Computed values

| Crystal | Space group | System | Theory | Remark | Result |
|---|---|---|---|---|---|
| monoclinic PdTaF6 | C2/m, No. 12 | atomically thin sheet, 2-layer slab | vdW-DF3-opt2 | doubtful: the average over energy may be far from the value at the Fermi level itself, and can even change the other way | average DOS within approximately ±0.2 eV of the Fermi level 0.618 states/eV per atom |
| monoclinic Cd4ZnS3Se2 | Cm, No. 8 | - | DFT-HSE06 | - | avg. distance from Cd to its 4 NNs 2.590 Å |
| rhombohedral Ta2CSb2 | R-3m, No. 166 | atomically thin sheet, 2-layer slab | HSE06+D3(BJ) | doubtful | vacuum work function 4.45 eV |
| rhombohedral Ag12In6Sn | R-3, No. 148 | - | DFT-PBEsol | - | average DOS within approximately ±0.4 eV of the Fermi level 0.323 states/eV per atom |
| tetragonal V4AgS8 | I-4m2, No. 119 | (001) surface plane, d_slab = 4.8 Å | r²SCAN+D3(BJ) | - | vacuum work function 5.59 eV |
| tetragonal Pt4Ni3Sn | I4/mmm, No. 139 | (100) surface plane, d_slab = 7.8 Å | AM05 | - | net spin moment 0.24 Bohr magnetons per atom |
| orthorhombic Al3BP3As | Pmm2, No. 25 | (100) surface plane, d_slab = 9.2 Å | vdW-DF3-opt2 | - | conduction band minimum below the vacuum level 5.13 eV |
| Hf2CS | R3m | N substituting for S, 25% N | AM05 | - | average DOS within approximately ±0.4 eV of the Fermi level 0.211 states/eV per atom |
| R-niobium pentoxide | - | (010) surface plane, d_slab = 3.8 Å | DFT-HSE06 | - | surface formation energy 0.60 J m⁻² |
| tetragonal spinel ZnV2O4 | - | Se_Zn defect, 1 out of 4 | DFT-r2SCAN | not the ground state | average DOS within approximately ±0.4 eV of the Fermi level 0.329 states/eV per atom; DOS spin polarization near EF 99.86 %; total spin moment ms of the cell 14 μ_B; highest spin magnetic moment among all atomic sites 1.699 μ_B |
| monoclinic Ag2AuGaF6 | C2/m, No. 12 | neutral Cu_i defect, 30-atom host supercell | DFT-PBEsol | - | total spin moment ms of the cell 1 μ_B; highest spin magnetic moment among all atomic sites 0.370 μ_B |
| tetragonal PtPb2 | I4/mcm, No. 140 | Ag_Pb defect, 1 out of 16 | DFT-r2SCAN | - | substitution energy E_sub 0.32 eV |
| monoclinic Ir8Rh2Co | C2/m, No. 12 | (001) surface plane, d_slab = 5.8 Å | DFT-PBEsol | - | surface formation energy 3.34 J m⁻² |
| orthorhombic Sn2Bi10Se9O12 | Amm2, No. 38 | intermediate pair | PET-OMat-S (machine-learned potential) | doubtful: the cells may differ in a second way, such as a distortion that only some of them made, so their differences needn't come from the stated change | E(pair) − E(isolated defects) 0.460 eV |
| Rb2TeCl6 | I4/m | (101) surface, 17.7 Å film | WC | doubtful: it includes the strain energy of another functional's geometry | surface formation energy 0.04 J m⁻² |
| V5Si | Cmmm | (100) surface, 4.1 Å film | DFT-r2SCAN | - | average DOS within approximately ±0.2 eV of the Fermi level 1.228 states/eV per atom |
| Nb3Mo2CrN6 | C2/m | - | DFT-r2SCAN | not the ground state; doubtful: it includes the strain energy of another functional's geometry | ΔHf -0.81 eV atom⁻¹ |
| Ga2Se2Te | I41md | Bi substituting for Ga, 1 in 16 | PBEsol+D3 | doubtful: it includes the strain energy of another functional's geometry | substitution energy E_sub 1.64 eV |
| Li7NbO6 | R3 | neutral Li vacancy (site 3 of 3), 28-atom cell | DFT-r2SCAN | - | total spin moment ms of the cell 1 μ_B; highest spin magnetic moment among all atomic sites 0.257 μ_B |
| orthorhombic Mn3VCr3Ru | Pmmm, No. 47 | - | AM05 | doubtful | net spin moment 0.45 Bohr magnetons per atom |
| orthorhombic Pt3Ni2Al | Cmmm, No. 65 | (010) surface plane, d_slab = 5.8 Å | DFT-HSE06 | doubtful: the cells may be in different spin or electronic states, so their differences needn't come from the stated change | highest spin magnetic moment among all atomic sites 1.477 μ_B |
| tetragonal KMnSb | P4/nmm, No. 129 | (100) surface plane, d_slab = 11.4 Å | DFT-r2SCAN | not the ground state | average DOS within approximately ±0.2 eV of the Fermi level 0.559 states/eV per atom; DOS spin polarization near EF -19.99 %; highest spin magnetic moment among all atomic sites 4.193 μ_B |
| trigonal Ca3Cu2Zn2P4 | P-3m1, No. 164 | neutral V_Ca defect (next to 6 Cu and 6 P), 33-atom supercell, elemental reference states | vdW-DF3-opt2 | doubtful: it includes the strain energy of another functional's geometry | defect formation enthalpy ΔHf 3.72 eV |
| trigonal IrRh6Co7 | P3m1, No. 156 | Cu_Co defect (site 7 of 7), with 4.76% copper | DFT-r2SCAN | - | average DOS within approximately ±0.4 eV of the Fermi level 1.001 states/eV per atom; DOS spin polarization near EF -18.41 %; total spin moment ms of the cell 49.48 μ_B; highest spin magnetic moment among all atomic sites 2.100 μ_B |